Crystal  Case  Functional  Remark  Result
pristine RuAl (110) facet  Al atom (in AlCl2; bonded to 2 Cl, and to 2 Ru of the surface) of reacted AlCl3 (split into AlCl2 (on Ru) and Cl (on Al and Ru)), coverage 1.00 × 10¹⁴ cm⁻²  r²SCAN ΔSCF on r²SCAN+rVV10 geometries  its lab check passed, but had no case like this; other products may be lower  Al 2p3/2 BE shift from the substrate signal 1.72 eV; initial-state part of BE(Al 2p3/2) − BE(substrate Al 2p3/2) 1.59 eV; relaxation contribution to the Al 2p3/2 chemical shift with respect to the substrate peak 0.13 eV
hydroxylated (0001) surface of α-Al2O3 with a bridging OH density of 15.3 nm⁻²  Al atom (bonded to F and 2 C, and to O of the surface) of intact adsorbed AlMe2F, coverage 0.73 × 10¹⁴ cm⁻²  HSE06 ΔSCF on r²SCAN+rVV10 geometries  not checked against measurements  core-level Al 2p3/2 binding-energy shift (relative to Al bonded to F and 2 C in gaseous AlMe2F) -2.83 eV